[r2SCAN+rVV10] Ti0.133Hg0.867Se (F-43m), disordered solid solution: volume = 28.7 A^3/atom